rev-vdW-DF2 gives the (100) surface of Na2CdSiSe4 (I-4) (16.7 Å film) a valence band maximum below the vacuum level of 5.76 eV.

SCAN+rVV10 gives a (11-20)-oriented surface of ordered ScP0.5As0.5 (No. 166) (film thickness 3.8 Å) a valence band maximum below the vacuum level of 4.92 eV.

PBEsol gives a (010) film of GaAl2N3 (about 14 Å thick ({110} on the underlying cubic axes), with In for the outermost Al) a valence band maximum below the vacuum level of 5.34 eV.

HSE12s predicts that a (010)-oriented surface of PbCd2SeTe2 (No. 8) (film thickness 9.0 Å) has a valence band maximum below the vacuum level of 5.35 eV.